First-principles data

Calculations on Li3MgAl4 (space group P-4m2, no. 115) with PET-OMAD-S (machine-learned potential) yield an elastic constant C44 of 25.25 GPa, a Poisson's ratio (Hill average) of 0.328, a longitudinal speed of sound in a polycrystal of 6.062 km/s, a transverse speed of sound in a polycrystal of 3.067 km/s and an elastic Debye temperature of 400.5 K.
With PET-OMat-S (machine-learned potential), we obtain for Sc2Ni11AuIn2 (space group I4/mmm, no. 139) an elastic constant C44 of 91.53 GPa, a Poisson's ratio (Hill average) of 0.321, a longitudinal speed of sound in a polycrystal of 5.034 km/s, a transverse speed of sound in a polycrystal of 2.587 km/s and an elastic Debye temperature of 364.0 K.
With PET-OMAD-S (machine-learned potential), we obtain for K2InH5 (space group P4/mmm, no. 123) an elastic constant C44 of 9.10 GPa, a Poisson's ratio (Hill average) of 0.243, a longitudinal speed of sound in a polycrystal of 3.518 km/s, a transverse speed of sound in a polycrystal of 2.051 km/s and an elastic Debye temperature of 262.5 K.
Calculations on Lu2CuO4 (space group I4/mmm, no. 139) with SevenNet-l3i5 (machine-learned potential) yield an elastic constant C44 of 16.80 GPa and a Poisson's ratio (Hill average) of 0.344.
Calculations on Ag2TlFeS4 (space group I-4, no. 82) with PET-OMat-S (machine-learned potential) yield an elastic constant C44 of 21.38 GPa, a Poisson's ratio (Hill average) of 0.371, a longitudinal speed of sound in a polycrystal of 3.640 km/s, a transverse speed of sound in a polycrystal of 1.647 km/s and an elastic Debye temperature of 192.6 K.
Calculations on InGa5P2Sb4 (space group P3m1) with MACE-MPA-0 (machine-learned potential) yield an elastic constant C44 of 21.72 GPa, a Poisson's ratio (Hill average) of 0.298, a Vickers hardness (empirical estimate) of 3.728 GPa, a longitudinal speed of sound in a polycrystal of 4.128 km/s, a transverse speed of sound in a polycrystal of 2.214 km/s and an elastic Debye temperature of 242.9 K.
With MACE-MPA-0 (machine-learned potential), we obtain for Na2TaNbO6 (space group R3, no. 146) an elastic constant C44 of 47.42 GPa, a Poisson's ratio (Hill average) of 0.278, a longitudinal speed of sound in a polycrystal of 5.805 km/s, a transverse speed of sound in a polycrystal of 3.219 km/s and an elastic Debye temperature of 461.1 K.
With SevenNet-l3i5 (machine-learned potential), we obtain for Y5P (space group R-3m) an elastic constant C44 of 18.92 GPa, a Poisson's ratio (Hill average) of 0.319, a longitudinal speed of sound in a polycrystal of 3.907 km/s, a transverse speed of sound in a polycrystal of 2.015 km/s and an elastic Debye temperature of 216.2 K.